DFT results

rev-vdW-DF2 gives a single Ti adatom on θ-TaN(0001) where NH fills every position of the next N (remark: it has partly or wholly broken a bond of the surface; an idealized termination) a d(ad–H), shortest, most stable site of 1.80 Å, an adsorption height at the most stable site, measured from the clean surface's topmost atom of 0.06 Å, a Bader charge at the lowest-energy site of 1.78 e and an absolute Hirshfeld spin moment of the adatom at its most stable site of 0.00 μB.